{"compound": "amorphous HfO2 with 6.7 F per nm²", "system": "reaction Mo(CO)6 → Mo(CO)5* + CO, 1.19 nm² cell", "method": "r²SCAN+rVV10", "remark": "one patch of a glass that a learned potential made; the slab has a lower form", "length of the new Mo-F bond in the product [Å]": 2.24}